Relaxed structures from a DFT study of N(CH3)2 adsorbed on Si-terminated tetragonal MoSi2(112) precovered with 1.2 N(CH3)2 per nm²

They can include metastable forms and reference structures, such as a clean host or a free molecule. Learned potentials proposed many of the starting structures, and made any amorphous part.

A slab (C4H12Mo32N2Si80), relaxed in rev-vdW-DF2 with the first 64 atoms held:
130
Lattice="12.8556 0 0 -0.0108 12.8556 0 0 0 25" pbc="T T F"
Si 0.033 0.033 6
Si 6.461 0.033 6
Si 3.244 3.247 6
Si 9.672 3.247 6
Si 0.028 6.461 6
Si 6.456 6.461 6
Si 3.239 9.675 6
Si 9.667 9.675 6
Si 4.03 0.817 6.673
Si 10.458 0.817 6.673
Si 0.814 4.031 6.673
Si 7.242 4.031 6.673
Si 4.025 7.245 6.673
Si 10.453 7.245 6.673
Si 0.808 10.459 6.673
Si 7.236 10.459 6.673
Mo 1.63 1.631 7.321
Mo 8.058 1.631 7.321
Mo 4.841 4.845 7.321
Mo 11.269 4.845 7.321
Mo 1.624 8.059 7.321
Mo 8.052 8.059 7.321
Mo 4.836 11.273 7.321
Mo 11.263 11.273 7.321
Si 5.657 2.445 7.968
Si 12.085 2.445 7.968
Si 2.44 5.659 7.968
Si 8.868 5.659 7.968
Si 5.652 8.873 7.968
Si 12.079 8.873 7.968
Si 2.435 12.087 7.968
Si 8.863 12.087 7.968
Si 0.015 0.015 8.641
Si 6.443 0.015 8.641
Si 3.226 3.229 8.641
Si 9.654 3.229 8.641
Si 0.01 6.443 8.641
Si 6.438 6.443 8.641
Si 3.221 9.657 8.641
Si 9.649 9.657 8.641
Mo 4.042 0.829 9.289
Mo 10.47 0.829 9.289
Mo 0.826 4.043 9.289
Mo 7.253 4.043 9.289
Mo 4.037 7.257 9.289
Mo 10.465 7.257 9.289
Mo 0.82 10.471 9.289
Mo 7.248 10.471 9.289
Si 1.642 1.643 9.937
Si 8.069 1.643 9.937
Si 4.853 4.857 9.937
Si 11.281 4.857 9.937
Si 1.636 8.071 9.937
Si 8.064 8.071 9.937
Si 4.847 11.285 9.937
Si 11.275 11.285 9.937
Si 5.639 2.427 10.609
Si 12.066 2.427 10.609
Si 2.422 5.641 10.609
Si 8.85 5.641 10.609
Si 5.633 8.855 10.609
Si 12.061 8.855 10.609
Si 2.417 12.069 10.609
Si 8.845 12.069 10.609
Mo 0.023 0.023 11.255
Mo 6.452 0.016 11.254
Mo 3.23 3.238 11.255
Mo 9.662 3.236 11.252
Mo 0.019 6.444 11.254
Mo 6.445 6.45 11.255
Mo 3.229 9.664 11.252
Mo 9.653 9.666 11.255
Si 4.022 0.81 11.844
Si 10.444 0.819 11.842
Si 0.807 4.032 11.845
Si 4.011 7.247 11.842
Si 10.444 7.238 11.844
Si 7.23 10.46 11.845
Si 7.237 4.022 11.856
Si 0.805 10.449 11.855
Si 1.639 1.628 12.723
Si 4.861 4.837 12.75
Si 11.274 4.84 12.735
Si 8.062 8.055 12.723
Si 4.841 11.268 12.734
Si 11.283 11.265 12.749
Si 8.064 1.636 12.775
Si 1.631 8.065 12.777
Mo 5.623 2.407 13.154
Mo 12.048 2.408 13.165
Mo 2.402 5.616 13.174
Mo 8.823 5.615 13.173
Mo 5.615 8.836 13.165
Mo 12.045 8.835 13.154
Mo 2.39 12.042 13.173
Mo 8.824 12.043 13.174
Si 0.061 -0.001 13.848
Si 9.67 3.218 13.84
Si 6.485 6.427 13.848
Si 3.237 9.647 13.84
Si 6.47 0.01 13.853
Si 3.269 3.218 13.854
Si 0.037 6.438 13.852
Si 9.692 9.646 13.855
Si 10.533 0.642 14.308
Si 4.051 0.69 14.3
Si 0.856 3.881 14.317
Si 4.101 7.07 14.308
Si 10.471 7.12 14.3
Si 7.278 10.309 14.317
Si 7.254 3.861 14.503
Si 0.814 10.297 14.502
N 7.241 3.913 16.231
N 0.805 10.343 16.231
H 5.609 2.596 16.387
H 8.871 5.24 16.375
H 12.068 8.978 16.387
H 2.392 11.72 16.373
C 6.265 3.195 17.033
C 8.144 4.731 17.023
C 12.724 9.575 17.035
C 1.704 11.164 17.024
H 5.636 3.897 17.613
H 7.587 5.503 17.587
H 1.137 11.895 17.631
H 6.767 2.517 17.749
H 0.405 8.889 17.717
H 12.093 10.243 17.651
H 2.301 10.539 17.714
H 8.697 4.109 17.751

A slab (C4H12Mo32N2Si80), relaxed in rev-vdW-DF2 with the first 64 atoms held:
130
Lattice="12.8556 0 0 -0.0108 12.8556 0 0 0 25" pbc="T T F"
Si 0.033 0.033 6
Si 6.461 0.033 6
Si 3.244 3.247 6
Si 9.672 3.247 6
Si 0.028 6.461 6
Si 6.456 6.461 6
Si 3.239 9.675 6
Si 9.667 9.675 6
Si 4.03 0.817 6.673
Si 10.458 0.817 6.673
Si 0.814 4.031 6.673
Si 7.242 4.031 6.673
Si 4.025 7.245 6.673
Si 10.453 7.245 6.673
Si 0.808 10.459 6.673
Si 7.236 10.459 6.673
Mo 1.63 1.631 7.321
Mo 8.058 1.631 7.321
Mo 4.841 4.845 7.321
Mo 11.269 4.845 7.321
Mo 1.624 8.059 7.321
Mo 8.052 8.059 7.321
Mo 4.836 11.273 7.321
Mo 11.263 11.273 7.321
Si 5.657 2.445 7.968
Si 12.085 2.445 7.968
Si 2.44 5.659 7.968
Si 8.868 5.659 7.968
Si 5.652 8.873 7.968
Si 12.079 8.873 7.968
Si 2.435 12.087 7.968
Si 8.863 12.087 7.968
Si 0.015 0.015 8.641
Si 6.443 0.015 8.641
Si 3.226 3.229 8.641
Si 9.654 3.229 8.641
Si 0.01 6.443 8.641
Si 6.438 6.443 8.641
Si 3.221 9.657 8.641
Si 9.649 9.657 8.641
Mo 4.042 0.829 9.289
Mo 10.47 0.829 9.289
Mo 0.826 4.043 9.289
Mo 7.253 4.043 9.289
Mo 4.037 7.257 9.289
Mo 10.465 7.257 9.289
Mo 0.82 10.471 9.289
Mo 7.248 10.471 9.289
Si 1.642 1.643 9.937
Si 8.069 1.643 9.937
Si 4.853 4.857 9.937
Si 11.281 4.857 9.937
Si 1.636 8.071 9.937
Si 8.064 8.071 9.937
Si 4.847 11.285 9.937
Si 11.275 11.285 9.937
Si 5.639 2.427 10.609
Si 12.066 2.427 10.609
Si 2.422 5.641 10.609
Si 8.85 5.641 10.609
Si 5.633 8.855 10.609
Si 12.061 8.855 10.609
Si 2.417 12.069 10.609
Si 8.845 12.069 10.609
Mo 0.022 0.021 11.253
Mo 6.454 0.016 11.253
Mo 3.232 3.232 11.251
Mo 9.663 3.238 11.253
Mo 0.012 6.453 11.256
Mo 6.448 6.452 11.251
Mo 3.229 9.663 11.257
Mo 9.656 9.663 11.259
Si 4.024 0.813 11.842
Si 10.445 0.816 11.842
Si 0.808 4.027 11.841
Si 10.444 7.245 11.843
Si 0.796 10.463 11.843
Si 7.225 10.461 11.844
Si 7.236 4.021 11.852
Si 4.021 7.238 11.856
Si 1.636 1.626 12.728
Si 11.277 4.835 12.726
Si 1.649 8.046 12.745
Si 8.063 8.052 12.727
Si 4.846 11.273 12.729
Si 11.274 11.27 12.748
Si 8.063 1.642 12.783
Si 4.86 4.849 12.781
Mo 5.624 2.41 13.154
Mo 12.046 2.408 13.17
Mo 2.412 5.62 13.157
Mo 8.823 5.615 13.173
Mo 5.609 8.829 13.173
Mo 12.039 8.829 13.176
Mo 2.396 12.048 13.171
Mo 8.821 12.045 13.173
Si 9.66 3.227 13.845
Si 6.47 6.44 13.829
Si 6.472 0.009 13.852
Si 3.271 3.225 13.85
Si 0.06 6.43 13.855
Si 3.285 9.639 13.854
Si 9.685 9.64 13.857
Si 0.036 12.85 13.853
Si 4.063 0.702 14.304
Si 10.494 0.682 14.311
Si 0.862 3.898 14.3
Si 10.51 7.054 14.306
Si 0.92 10.231 14.306
Si 7.283 10.284 14.308
Si 7.202 3.924 14.496
Si 4.082 7.027 14.499
N 7.177 3.988 16.225
N 4.078 7.076 16.23
H 5.572 2.637 16.381
H 8.766 5.363 16.369
H 2.385 5.836 16.387
H 5.776 8.315 16.38
C 6.213 3.252 17.026
C 8.062 4.823 17.017
C 3.058 6.419 17.031
C 5.004 7.868 17.021
H 4.478 8.688 17.548
H 5.568 3.945 17.6
H 7.485 5.57 17.597
H 2.453 7.159 17.588
H 6.725 2.589 17.748
H 8.642 4.212 17.734
H 3.519 5.735 17.768
H 5.5 7.239 17.783

A slab (C4H12Mo32N2Si80), relaxed in rev-vdW-DF2 with the first 64 atoms held:
130
Lattice="12.8556 0 0 -0.0108 12.8556 0 0 0 25" pbc="T T F"
Si 0.033 0.033 6
Si 6.461 0.033 6
Si 3.244 3.247 6
Si 9.672 3.247 6
Si 0.028 6.461 6
Si 6.456 6.461 6
Si 3.239 9.675 6
Si 9.667 9.675 6
Si 4.03 0.817 6.673
Si 10.458 0.817 6.673
Si 0.814 4.031 6.673
Si 7.242 4.031 6.673
Si 4.025 7.245 6.673
Si 10.453 7.245 6.673
Si 0.808 10.459 6.673
Si 7.236 10.459 6.673
Mo 1.63 1.631 7.321
Mo 8.058 1.631 7.321
Mo 4.841 4.845 7.321
Mo 11.269 4.845 7.321
Mo 1.624 8.059 7.321
Mo 8.052 8.059 7.321
Mo 4.836 11.273 7.321
Mo 11.263 11.273 7.321
Si 5.657 2.445 7.968
Si 12.085 2.445 7.968
Si 2.44 5.659 7.968
Si 8.868 5.659 7.968
Si 5.652 8.873 7.968
Si 12.079 8.873 7.968
Si 2.435 12.087 7.968
Si 8.863 12.087 7.968
Si 0.015 0.015 8.641
Si 6.443 0.015 8.641
Si 3.226 3.229 8.641
Si 9.654 3.229 8.641
Si 0.01 6.443 8.641
Si 6.438 6.443 8.641
Si 3.221 9.657 8.641
Si 9.649 9.657 8.641
Mo 4.042 0.829 9.289
Mo 10.47 0.829 9.289
Mo 0.826 4.043 9.289
Mo 7.253 4.043 9.289
Mo 4.037 7.257 9.289
Mo 10.465 7.257 9.289
Mo 0.82 10.471 9.289
Mo 7.248 10.471 9.289
Si 1.642 1.643 9.937
Si 8.069 1.643 9.937
Si 4.853 4.857 9.937
Si 11.281 4.857 9.937
Si 1.636 8.071 9.937
Si 8.064 8.071 9.937
Si 4.847 11.285 9.937
Si 11.275 11.285 9.937
Si 5.639 2.427 10.609
Si 12.066 2.427 10.609
Si 2.422 5.641 10.609
Si 8.85 5.641 10.609
Si 5.633 8.855 10.609
Si 12.061 8.855 10.609
Si 2.417 12.069 10.609
Si 8.845 12.069 10.609
Mo 0.026 0.017 11.25
Mo 6.453 0.017 11.25
Mo 3.232 3.24 11.251
Mo 9.66 3.24 11.251
Mo 0.017 6.451 11.259
Mo 6.445 6.451 11.259
Mo 3.228 9.662 11.256
Mo 9.656 9.662 11.256
Si 4.021 0.809 11.841
Si 10.449 0.809 11.841
Si 4.012 7.248 11.844
Si 10.44 7.248 11.844
Si 0.798 10.462 11.845
Si 7.226 10.462 11.845
Si 0.812 4.023 11.854
Si 7.24 4.023 11.854
Si 4.863 4.83 12.74
Si 11.291 4.83 12.74
Si 1.638 8.054 12.729
Si 8.066 8.054 12.729
Si 4.845 11.273 12.744
Si 11.272 11.273 12.744
Si 1.636 1.636 12.764
Si 8.063 1.636 12.764
Mo 5.626 2.41 13.154
Mo 12.054 2.41 13.154
Mo 2.396 5.61 13.178
Mo 8.823 5.61 13.178
Mo 5.611 8.832 13.171
Mo 12.038 8.832 13.171
Mo 2.396 12.048 13.172
Mo 8.823 12.048 13.172
Si 0.041 0.006 13.848
Si 6.469 0.006 13.848
Si 3.255 3.227 13.836
Si 9.682 3.227 13.836
Si 0.071 6.428 13.854
Si 6.498 6.428 13.854
Si 3.263 9.636 13.854
Si 9.691 9.636 13.855
Si 4.049 0.722 14.303
Si 10.477 0.722 14.303
Si 4.126 7.006 14.3
Si 10.554 7.006 14.3
Si 0.878 10.276 14.317
Si 7.306 10.276 14.317
Si 0.834 3.854 14.497
Si 7.262 3.854 14.497
N 0.83 3.897 16.227
N 7.26 3.896 16.227
H 5.588 2.628 16.381
H 12.01 2.634 16.38
H 2.501 5.171 16.375
H 8.928 5.174 16.374
C 6.263 3.204 17.028
C 12.685 3.21 17.027
C 1.759 4.683 17.021
C 8.19 4.68 17.021
H 5.658 3.923 17.613
H 12.079 3.933 17.608
H 1.228 5.47 17.59
H 7.659 5.463 17.596
H 0.307 2.515 17.743
H 6.745 2.508 17.74
H 2.292 4.04 17.747
H 8.728 4.036 17.742

A slab (C4H12Mo32N2Si80), relaxed in rev-vdW-DF2 with the first 64 atoms held:
130
Lattice="12.8556 0 0 -0.0108 12.8556 0 0 0 25" pbc="T T F"
Si 0.033 0.033 6
Si 6.461 0.033 6
Si 3.244 3.247 6
Si 9.672 3.247 6
Si 0.028 6.461 6
Si 6.456 6.461 6
Si 3.239 9.675 6
Si 9.667 9.675 6
Si 4.03 0.817 6.673
Si 10.458 0.817 6.673
Si 0.814 4.031 6.673
Si 7.242 4.031 6.673
Si 4.025 7.245 6.673
Si 10.453 7.245 6.673
Si 0.808 10.459 6.673
Si 7.236 10.459 6.673
Mo 1.63 1.631 7.321
Mo 8.058 1.631 7.321
Mo 4.841 4.845 7.321
Mo 11.269 4.845 7.321
Mo 1.624 8.059 7.321
Mo 8.052 8.059 7.321
Mo 4.836 11.273 7.321
Mo 11.263 11.273 7.321
Si 5.657 2.445 7.968
Si 12.085 2.445 7.968
Si 2.44 5.659 7.968
Si 8.868 5.659 7.968
Si 5.652 8.873 7.968
Si 12.079 8.873 7.968
Si 2.435 12.087 7.968
Si 8.863 12.087 7.968
Si 0.015 0.015 8.641
Si 6.443 0.015 8.641
Si 3.226 3.229 8.641
Si 9.654 3.229 8.641
Si 0.01 6.443 8.641
Si 6.438 6.443 8.641
Si 3.221 9.657 8.641
Si 9.649 9.657 8.641
Mo 4.042 0.829 9.289
Mo 10.47 0.829 9.289
Mo 0.826 4.043 9.289
Mo 7.253 4.043 9.289
Mo 4.037 7.257 9.289
Mo 10.465 7.257 9.289
Mo 0.82 10.471 9.289
Mo 7.248 10.471 9.289
Si 1.642 1.643 9.937
Si 8.069 1.643 9.937
Si 4.853 4.857 9.937
Si 11.281 4.857 9.937
Si 1.636 8.071 9.937
Si 8.064 8.071 9.937
Si 4.847 11.285 9.937
Si 11.275 11.285 9.937
Si 5.639 2.427 10.609
Si 12.066 2.427 10.609
Si 2.422 5.641 10.609
Si 8.85 5.641 10.609
Si 5.633 8.855 10.609
Si 12.061 8.855 10.609
Si 2.417 12.069 10.609
Si 8.845 12.069 10.609
Mo 0.025 0.017 11.25
Mo 6.453 0.017 11.25
Mo 3.232 3.24 11.251
Mo 9.659 3.24 11.251
Mo 0.017 6.451 11.259
Mo 6.445 6.451 11.259
Mo 3.228 9.662 11.256
Mo 9.656 9.662 11.256
Si 4.021 0.809 11.841
Si 10.449 0.809 11.841
Si 4.012 7.248 11.844
Si 10.44 7.248 11.844
Si 0.798 10.462 11.845
Si 7.226 10.462 11.845
Si 0.812 4.023 11.854
Si 7.24 4.023 11.854
Si 4.863 4.83 12.74
Si 11.291 4.83 12.741
Si 1.638 8.054 12.729
Si 8.066 8.054 12.729
Si 4.844 11.273 12.744
Si 11.272 11.273 12.744
Si 1.635 1.636 12.765
Si 8.063 1.636 12.765
Mo 5.626 2.41 13.154
Mo 12.054 2.41 13.154
Mo 2.395 5.61 13.178
Mo 8.823 5.61 13.178
Mo 5.611 8.832 13.171
Mo 12.038 8.832 13.171
Mo 2.396 12.048 13.172
Mo 8.823 12.048 13.172
Si 0.041 0.006 13.848
Si 6.468 0.006 13.848
Si 3.254 3.227 13.837
Si 9.681 3.228 13.837
Si 0.069 6.429 13.853
Si 6.497 6.429 13.853
Si 3.263 9.636 13.854
Si 9.69 9.636 13.854
Si 4.047 0.725 14.304
Si 10.475 0.725 14.304
Si 4.125 7.008 14.3
Si 10.553 7.008 14.3
Si 0.877 10.278 14.317
Si 7.305 10.278 14.317
Si 0.83 3.859 14.497
Si 7.258 3.859 14.497
N 0.823 3.904 16.227
N 7.253 3.902 16.227
H 5.591 2.621 16.38
H 12.014 2.627 16.379
H 2.481 5.195 16.376
H 8.909 5.196 16.375
C 6.263 3.201 17.028
C 12.685 3.207 17.027
C 1.746 4.696 17.022
C 8.176 4.694 17.021
H 5.652 3.914 17.614
H 12.075 3.923 17.611
H 1.208 5.474 17.596
H 7.638 5.47 17.598
H 0.314 2.513 17.74
H 6.75 2.507 17.738
H 2.289 4.056 17.744
H 8.722 4.054 17.74

A slab (C6H18Mo32N3Si80), relaxed in rev-vdW-DF2 with the first 64 atoms held:
139
Lattice="12.8556 0 0 -0.0108 12.8556 0 0 0 25" pbc="T T F"
Si 0.033 0.033 6
Si 6.461 0.033 6
Si 3.244 3.247 6
Si 9.672 3.247 6
Si 0.028 6.461 6
Si 6.456 6.461 6
Si 3.239 9.675 6
Si 9.667 9.675 6
Si 4.03 0.817 6.673
Si 10.458 0.817 6.673
Si 0.814 4.031 6.673
Si 7.242 4.031 6.673
Si 4.025 7.245 6.673
Si 10.453 7.245 6.673
Si 0.808 10.459 6.673
Si 7.236 10.459 6.673
Mo 1.63 1.631 7.321
Mo 8.058 1.631 7.321
Mo 4.841 4.845 7.321
Mo 11.269 4.845 7.321
Mo 1.624 8.059 7.321
Mo 8.052 8.059 7.321
Mo 4.836 11.273 7.321
Mo 11.263 11.273 7.321
Si 5.657 2.445 7.968
Si 12.085 2.445 7.968
Si 2.44 5.659 7.968
Si 8.868 5.659 7.968
Si 5.652 8.873 7.968
Si 12.079 8.873 7.968
Si 2.435 12.087 7.968
Si 8.863 12.087 7.968
Si 0.015 0.015 8.641
Si 6.443 0.015 8.641
Si 3.226 3.229 8.641
Si 9.654 3.229 8.641
Si 0.01 6.443 8.641
Si 6.438 6.443 8.641
Si 3.221 9.657 8.641
Si 9.649 9.657 8.641
Mo 4.042 0.829 9.289
Mo 10.47 0.829 9.289
Mo 0.826 4.043 9.289
Mo 7.253 4.043 9.289
Mo 4.037 7.257 9.289
Mo 10.465 7.257 9.289
Mo 0.82 10.471 9.289
Mo 7.248 10.471 9.289
Si 1.642 1.643 9.937
Si 8.069 1.643 9.937
Si 4.853 4.857 9.937
Si 11.281 4.857 9.937
Si 1.636 8.071 9.937
Si 8.064 8.071 9.937
Si 4.847 11.285 9.937
Si 11.275 11.285 9.937
Si 5.639 2.427 10.609
Si 12.066 2.427 10.609
Si 2.422 5.641 10.609
Si 8.85 5.641 10.609
Si 5.633 8.855 10.609
Si 12.061 8.855 10.609
Si 2.417 12.069 10.609
Si 8.845 12.069 10.609
Mo 6.446 0.024 11.25
Mo 9.659 9.659 11.25
Mo 0.019 0.026 11.252
Mo 3.232 3.236 11.257
Mo 9.663 3.232 11.252
Mo 0.018 6.448 11.253
Mo 6.439 6.451 11.252
Mo 3.229 9.658 11.253
Si 0.798 4.033 11.84
Si 7.232 4.024 11.842
Si 4.021 7.243 11.844
Si 0.802 10.447 11.842
Si 7.224 10.453 11.837
Si 4.027 0.811 11.854
Si 10.455 0.812 11.851
Si 10.447 7.238 11.854
Si 1.649 1.623 12.746
Si 4.847 4.846 12.731
Si 1.625 8.061 12.743
Si 8.07 1.629 12.751
Si 11.275 4.855 12.773
Si 8.068 8.055 12.757
Si 4.84 11.276 12.763
Si 11.265 11.286 12.753
Mo 5.614 2.399 13.175
Mo 12.038 2.397 13.18
Mo 2.404 5.621 13.166
Mo 8.834 5.625 13.152
Mo 5.614 8.834 13.175
Mo 12.035 8.829 13.173
Mo 2.403 12.052 13.152
Mo 8.833 12.056 13.152
Si 0.031 0.041 13.844
Si 6.467 0.014 13.834
Si 9.68 3.239 13.841
Si 0.025 6.44 13.843
Si 6.461 6.441 13.849
Si 9.686 9.656 13.841
Si 3.272 3.217 13.851
Si 3.222 9.672 13.851
Si 0.871 3.857 14.295
Si 7.237 3.939 14.297
Si 3.992 7.179 14.318
Si 7.272 10.356 14.295
Si 0.719 10.45 14.296
Si 4.038 0.657 14.498
Si 10.387 0.744 14.492
Si 10.436 7.115 14.496
N 4.044 0.687 16.229
N 10.403 0.76 16.224
N 10.43 7.153 16.227
H 5.7 1.98 16.374
H 11.861 2.273 16.365
H 8.905 5.713 16.382
H 11.959 8.594 16.368
H 8.926 12.115 16.378
H 2.384 12.246 16.383
C 4.961 1.488 17.021
C 11.26 1.623 17.017
C 9.542 6.331 17.031
C 11.299 8.005 17.019
C 9.555 12.74 17.027
C 3.045 12.839 17.03
H 2.433 0.696 17.606
H 11.95 1.028 17.645
H 4.42 2.274 17.583
H 10.706 8.707 17.637
H 8.905 0.473 17.692
H 10.657 2.265 17.689
H 10.118 5.661 17.698
H 8.887 6.959 17.664
H 11.928 7.402 17.702
H 10.171 12.076 17.663
H 3.535 12.157 17.749
H 5.499 0.856 17.753

A slab (C6H18Mo32N3Si80), relaxed in rev-vdW-DF2 with the first 64 atoms held:
139
Lattice="12.8556 0 0 -0.0108 12.8556 0 0 0 25" pbc="T T F"
Si 0.033 0.033 6
Si 6.461 0.033 6
Si 3.244 3.247 6
Si 9.672 3.247 6
Si 0.028 6.461 6
Si 6.456 6.461 6
Si 3.239 9.675 6
Si 9.667 9.675 6
Si 4.03 0.817 6.673
Si 10.458 0.817 6.673
Si 0.814 4.031 6.673
Si 7.242 4.031 6.673
Si 4.025 7.245 6.673
Si 10.453 7.245 6.673
Si 0.808 10.459 6.673
Si 7.236 10.459 6.673
Mo 1.63 1.631 7.321
Mo 8.058 1.631 7.321
Mo 4.841 4.845 7.321
Mo 11.269 4.845 7.321
Mo 1.624 8.059 7.321
Mo 8.052 8.059 7.321
Mo 4.836 11.273 7.321
Mo 11.263 11.273 7.321
Si 5.657 2.445 7.968
Si 12.085 2.445 7.968
Si 2.44 5.659 7.968
Si 8.868 5.659 7.968
Si 5.652 8.873 7.968
Si 12.079 8.873 7.968
Si 2.435 12.087 7.968
Si 8.863 12.087 7.968
Si 0.015 0.015 8.641
Si 6.443 0.015 8.641
Si 3.226 3.229 8.641
Si 9.654 3.229 8.641
Si 0.01 6.443 8.641
Si 6.438 6.443 8.641
Si 3.221 9.657 8.641
Si 9.649 9.657 8.641
Mo 4.042 0.829 9.289
Mo 10.47 0.829 9.289
Mo 0.826 4.043 9.289
Mo 7.253 4.043 9.289
Mo 4.037 7.257 9.289
Mo 10.465 7.257 9.289
Mo 0.82 10.471 9.289
Mo 7.248 10.471 9.289
Si 1.642 1.643 9.937
Si 8.069 1.643 9.937
Si 4.853 4.857 9.937
Si 11.281 4.857 9.937
Si 1.636 8.071 9.937
Si 8.064 8.071 9.937
Si 4.847 11.285 9.937
Si 11.275 11.285 9.937
Si 5.639 2.427 10.609
Si 12.066 2.427 10.609
Si 2.422 5.641 10.609
Si 8.85 5.641 10.609
Si 5.633 8.855 10.609
Si 12.061 8.855 10.609
Si 2.417 12.069 10.609
Si 8.845 12.069 10.609
Mo 0.022 0.021 11.252
Mo 6.447 0.018 11.251
Mo 3.229 3.232 11.252
Mo 9.662 3.236 11.25
Mo 6.447 6.449 11.251
Mo 0.011 6.453 11.254
Mo 3.227 9.663 11.256
Mo 9.657 9.658 11.255
Si 4.028 0.812 11.842
Si 0.811 4.021 11.844
Si 10.452 7.238 11.844
Si 0.791 10.462 11.837
Si 7.231 10.452 11.844
Si 10.448 0.81 11.854
Si 7.231 4.025 11.854
Si 4.018 7.239 11.858
Si 1.627 1.633 12.73
Si 11.271 4.849 12.728
Si 8.051 8.064 12.721
Si 4.835 11.278 12.718
Si 8.076 1.636 12.789
Si 4.863 4.845 12.79
Si 1.648 8.047 12.757
Si 11.27 11.281 12.779
Mo 5.628 2.408 13.155
Mo 12.042 2.403 13.167
Mo 2.41 5.621 13.154
Mo 8.829 5.619 13.168
Mo 5.611 8.83 13.17
Mo 12.038 8.83 13.177
Mo 2.399 12.052 13.168
Mo 8.828 12.051 13.153
Si 0.026 0.01 13.842
Si 6.458 0.039 13.85
Si 9.685 3.228 13.831
Si 6.477 6.435 13.831
Si 3.239 3.256 13.851
Si 0.024 6.461 13.853
Si 3.279 9.64 13.855
Si 9.647 9.686 13.855
Si 3.968 0.808 14.301
Si 0.724 4.019 14.3
Si 10.337 7.238 14.311
Si 0.894 10.278 14.292
Si 7.144 10.451 14.301
Si 10.445 0.688 14.495
Si 7.275 3.857 14.492
Si 4.091 7.024 14.499
N 10.413 0.763 16.225
N 7.26 3.916 16.225
N 4.094 7.063 16.232
H 12.112 2 16.377
H 5.53 2.73 16.38
H 8.995 5.103 16.377
H 2.378 5.858 16.389
H 5.819 8.264 16.376
H 8.702 12.391 16.378
C 9.353 0.161 17.015
C 11.31 1.594 17.009
C 6.195 3.329 17.018
C 8.187 4.712 17.01
C 3.055 6.437 17.032
C 5.035 7.84 17.019
H 8.719 0.937 17.488
H 10.77 2.448 17.465
H 5.588 4.112 17.514
H 7.676 5.575 17.482
H 4.529 8.677 17.538
H 2.458 7.195 17.575
H 11.769 1.006 17.826
H 6.609 2.672 17.807
H 8.634 4.102 17.817
H 3.497 5.754 17.782
H 5.514 7.205 17.788
H 9.763 12.384 17.819

A slab (C6H18Mo32N3Si80), relaxed in rev-vdW-DF2 with the first 64 atoms held:
139
Lattice="12.8556 0 0 -0.0108 12.8556 0 0 0 25" pbc="T T F"
Si 0.033 0.033 6
Si 6.461 0.033 6
Si 3.244 3.247 6
Si 9.672 3.247 6
Si 0.028 6.461 6
Si 6.456 6.461 6
Si 3.239 9.675 6
Si 9.667 9.675 6
Si 4.03 0.817 6.673
Si 10.458 0.817 6.673
Si 0.814 4.031 6.673
Si 7.242 4.031 6.673
Si 4.025 7.245 6.673
Si 10.453 7.245 6.673
Si 0.808 10.459 6.673
Si 7.236 10.459 6.673
Mo 1.63 1.631 7.321
Mo 8.058 1.631 7.321
Mo 4.841 4.845 7.321
Mo 11.269 4.845 7.321
Mo 1.624 8.059 7.321
Mo 8.052 8.059 7.321
Mo 4.836 11.273 7.321
Mo 11.263 11.273 7.321
Si 5.657 2.445 7.968
Si 12.085 2.445 7.968
Si 2.44 5.659 7.968
Si 8.868 5.659 7.968
Si 5.652 8.873 7.968
Si 12.079 8.873 7.968
Si 2.435 12.087 7.968
Si 8.863 12.087 7.968
Si 0.015 0.015 8.641
Si 6.443 0.015 8.641
Si 3.226 3.229 8.641
Si 9.654 3.229 8.641
Si 0.01 6.443 8.641
Si 6.438 6.443 8.641
Si 3.221 9.657 8.641
Si 9.649 9.657 8.641
Mo 4.042 0.829 9.289
Mo 10.47 0.829 9.289
Mo 0.826 4.043 9.289
Mo 7.253 4.043 9.289
Mo 4.037 7.257 9.289
Mo 10.465 7.257 9.289
Mo 0.82 10.471 9.289
Mo 7.248 10.471 9.289
Si 1.642 1.643 9.937
Si 8.069 1.643 9.937
Si 4.853 4.857 9.937
Si 11.281 4.857 9.937
Si 1.636 8.071 9.937
Si 8.064 8.071 9.937
Si 4.847 11.285 9.937
Si 11.275 11.285 9.937
Si 5.639 2.427 10.609
Si 12.066 2.427 10.609
Si 2.422 5.641 10.609
Si 8.85 5.641 10.609
Si 5.633 8.855 10.609
Si 12.061 8.855 10.609
Si 2.417 12.069 10.609
Si 8.845 12.069 10.609
Mo 3.23 3.231 11.248
Mo 9.665 3.228 11.248
Mo 0.022 0.021 11.256
Mo 6.452 0.015 11.251
Mo 0.013 6.449 11.258
Mo 6.44 6.453 11.253
Mo 3.229 9.663 11.257
Mo 9.655 9.665 11.258
Si 4.023 0.813 11.844
Si 10.445 0.819 11.843
Si 0.809 4.024 11.84
Si 0.797 10.459 11.848
Si 7.219 10.464 11.84
Si 7.233 4.024 11.858
Si 4.023 7.237 11.858
Si 10.446 7.245 11.869
Si 1.636 1.625 12.729
Si 11.267 4.837 12.726
Si 1.65 8.046 12.747
Si 8.077 8.039 12.733
Si 4.848 11.268 12.734
Si 11.278 11.273 12.729
Si 8.061 1.641 12.768
Si 4.86 4.847 12.79
Mo 5.624 2.411 13.147
Mo 8.84 5.62 13.139
Mo 12.045 2.409 13.175
Mo 2.409 5.622 13.162
Mo 5.611 8.825 13.177
Mo 12.047 8.837 13.161
Mo 2.396 12.047 13.171
Mo 8.823 12.047 13.17
Si 3.266 3.215 13.84
Si 9.676 3.238 13.832
Si 0.032 6.442 13.835
Si 6.504 6.431 13.84
Si 6.485 0.007 13.852
Si 3.284 9.64 13.854
Si 9.73 9.636 13.854
Si 0.045 12.849 13.855
Si 4.09 0.679 14.306
Si 10.515 0.655 14.309
Si 0.849 3.925 14.298
Si 0.907 10.23 14.312
Si 7.355 10.208 14.285
Si 7.286 3.865 14.488
Si 4.088 7.038 14.496
Si 10.531 6.981 14.499
N 7.29 3.806 16.223
N 4.101 7.059 16.229
N 10.485 7.19 16.233
H 5.331 3.041 16.316
H 8.38 7.065 16.276
H 2.448 5.769 16.386
H 5.75 8.361 16.372
H 9.23 4.61 16.458
H 12.563 7.43 16.518
C 9.207 7.501 16.857
H 9.043 8.599 16.918
C 6.174 3.269 16.983
C 3.136 6.33 17.034
C 11.611 7.72 16.987
C 5.05 7.819 17.023
H 11.587 8.828 17.044
C 8.44 4.128 17.051
H 6.458 2.34 17.513
H 8.86 3.215 17.517
H 5.834 4.001 17.741
H 3.645 5.613 17.707
H 2.541 7.02 17.663
H 5.632 7.15 17.686
H 4.531 8.56 17.66
H 8.151 4.818 17.866
H 9.169 7.097 17.884
H 11.595 7.32 18.016
